* HfO2 [Pca21], Y on Hf's site next to Y on Hf's site, charge -1, spin 1/2, about C1 symmetry, nucleus: O with 3 Hf at 2.05 to 2.28 Å, 2.37 Å from the atom with the most spin: HSE06 (remark: this charge is never the stable one; the electron may be partly the host's own) p-orbital spin population in the atom's PAW sphere 0.220 electrons